Crystal, Space group, System, Functional, Remark, Result
2H-tungsten(IV) sulfide, "P6_3/mmc, no. 194", "Ta–vacancy complex (Ta(W)–Vac(S)), 2H polytype, at the measured lattice, charge -1", r²SCAN, "such values missed their lab check, which had only other elements", "initial-state EB(defective) − EB(pristine) for W 4f, averaged over 2 atoms 2.5 Å from the defect center -0.62 eV; initial-state EB(defective) − EB(pristine) for S 2p, averaged over 2 atoms 2.5 Å from the defect center -0.71 eV; initial-state ΔBE(S 2p) vs. defect-free crystal (single atom at r = 2.6 Å from defect center) -0.86 eV; initial-state EB(defective) − EB(pristine) for S 2p, averaged over 2 atoms 3.3 Å from the defect center -0.42 eV; initial-state EB(defective) − EB(pristine) for W 4f, averaged over 2 atoms 3.4 Å from the defect center -0.48 eV; initial-state EB(defective) − EB(pristine) for S 2p, averaged over 2 atoms 3.4 Å from the defect center -0.66 eV"
"ZnEt2 adsorbed on GaAs(100)-(2×2), ending in As-S pairs", -, "coverage 0.78 per nm², reacted: split into ZnC2H5 (on As and S) and C2H5 (on As), 1 Zn-C bond opened", rev-vdW-DF2//r2SCAN+rVV10, not checked against measurements; other products may be lower, "ΔE_ads, reactive, from the gas phase (exothermic < 0) -1.96 eV"
wet-etch step in which HCl in water breaks the In-N bond of the InN cluster model In(OH)2(H2O)-NH2, -, "3 further explicit waters, etchant at 1 mol/L, its parts already together, a path on which the metal first binds the new group", ωB97M-V/C-PCM//B3LYP-D4, "this method missed its lab check; the metal has fewer neighbors than in many solids, so may react far more easily than its film; the metal may hold too few waters; ωB97M-V's barriers on metals are below measured ones", ΔG‡ at 25 °C (maximum rise in G from the reactants or any prior minimum) 52.4 kJ/mol; log10 of the Eyring rate constant per bond (s⁻¹) at 25 °C and 1 M preassociated etchant 3.6
"amorphous multicomponent oxide with In, Ga and Zn cations in a mole ratio of 2:1:3", -, "Zn atom (bonded to 4 O; 3.81 Å from the defect) at an O vacancy holding two H (charge 0; as two H on metals; the missing O was bonded to 4 In; nearest metals In at 2.2 Å, In at 2.3 Å, In at 2.4 Å, In at 2.8 Å and Zn at 3.0 Å)", HSE06 on r2SCAN geometries, such values missed their lab check; a learned potential made the glass, QCC C_Q for Zn-67 28.2 MHz
In-Zn-O in the amorphous phase (In:Zn at. ratio 5:1), -, "O atom (neighbours In at 2.11 Å (which has 5 O), In at 2.14 Å (5 O), In at 2.20 Å (5 O); 3.22 Å from the defect) at an O vacancy (charge +2; the missing O was bonded to 3 In; nearest metals In at 2.3 Å, In at 2.5 Å, In at 3.0 Å, In at 3.6 Å and In at 3.7 Å)", HSE06 on r2SCAN geometries, "such values missed their lab check; a learned potential made the glass; includes a lasting rearrangement of the glass; the sign means little, as η is near 1", C_Q (e²qQ/h) of ¹⁷O 4.57 MHz; EFG tensor asymmetry 0.88
the gas-phase ligand exchange MoBr4 + SiH2Cl2 → MoHBr3 + SiHBrCl2, -, -, transition-state theory with Eckart tunneling on PW6B95-D3(BJ)//ωB97X-D3(BJ), "not checked against measurements; part of the path wasn't followed, so the barrier may be higher", log10 of the high-pressure-limit rate constant (cm³ molecule⁻¹ s⁻¹) at 100 °C -26.8; log10 of the high-pressure-limit rate constant (cm³ molecule⁻¹ s⁻¹) at 200 °C -24.2; log10 of the high-pressure-limit rate constant (cm³ molecule⁻¹ s⁻¹) at 300 °C -22.5; log10 of the high-pressure-limit rate constant (cm³ molecule⁻¹ s⁻¹) at 400 °C -21.3
otherwise H-terminated Si(110), -, "band of the Si-H stretch of SiH bonded to three Si (2 modes per cell) at the reacting site after the step SiH2Cl2(g) → SiH2Cl* + Cl* (at two bonded surface atoms (bare Si and bare Si)), 1.3 nm² cell", r2SCAN+rVV10, not checked against measurements; the product may have lower forms, IIR per cell (E ⊥ surface) 9.9 km/mol
"TiO2:In,Mo (rutile, 2 In_Ti + 1 Mo_Ti in 16 f.u.)", -, "lowest arrangement found, stress-free, space group P1, the ideal rutile cell's axes a ≤ b", PBEsol, not checked against measurements; the rutile cell can't hold a distortion that may lower it; undoped rutile TiO2 comes out much too soft; includes local shifts around the defects, site-averaged Ti polar displacement δa 0.028 angstrom; average polar shift of Ti in the b direction 0.040 angstrom; mean Ti polar displacement along the c axis 0.044 angstrom; polarization estimated from nominal ionic charges 12.7 μC/cm2
"amorphous multicomponent oxide with In, Ga and Zn cations in a mole ratio of 3:2:1", -, "Ga atom (bonded to 4 O; 3.11 Å from the defect) at interstitial H (charge +1; as a hydroxyl; nearest metals Ga at 2.5 Å, In at 2.7 Å, Zn at 2.8 Å, Ga at 3.1 Å and In at 3.1 Å)", LAK on r2SCAN geometries, such values missed their lab check; a learned potential made the glass; includes a lasting rearrangement of the glass, nuclear quadrupole coupling constant C_Q of ⁷¹Ga 19.5 MHz
Zn(C2H5)Cl(a) → Zn(C2H5)(a) + Cl(a) on the Co(0001) facet, -, -, r2SCAN+rVV10//rev-vdW-DF2, "the same calculation in rev-vdW-DF2 missed its lab check; no saddle, as the path falls straight to the products; a reactant or product has no intact minimum", peak energy of the proposed reaction pathway with respect to the gaseous reactant -1.30 eV
alpha-germanium, -, "N–Sn complex (N(Ge)–Sn(Ge)), in its lowest form at each charge", r²SCAN, -, "minimum principal component of the elastic dipole tensor, charge state +1, Fermi level at the valence band maximum (positive for expansion) -6.2 eV; elastic dipole tensor, middle principal component, q = +1, EF at VBM, positive if the defect expands the lattice -6.2 eV; largest elastic dipole eigenvalue at charge +1, Fermi energy at the valence-band maximum (positive if the lattice expands) -5.6 eV"
the aqueous oxidation of the Si-Si bond of SiH(SiH3)(OH)-SiH3 (a cluster model of silicon) by H2SO5, -, "3 further explicit waters, etchant at 1 mol/L, its parts already together, multistep oxidation", ωB97M-V/C-PCM//B3LYP-D4, "this method missed its lab check; probably too high, as this functional overestimates saddles with a long O-O bond", ΔG‡ at 25 °C (maximum rise in G from the reactants or any prior minimum) 100.5 kJ/mol; log10 of the Eyring rate constant per bond (s⁻¹) at 25 °C and 1 M preassociated etchant -4.8